Calculated properties

[r2SCAN+rVV10] orthorhombic bismuth metasilicate (Cmc2_1, no. 36): self-trapped hole (STH) binding energy = 0.29 eV, STH level depth = 1.26 eV